DFT results

With r²SCAN, we obtain for Ca3Al4Si6 (P-3m1) an average interband ε₂ between 800 and 2500 nm of 6.3.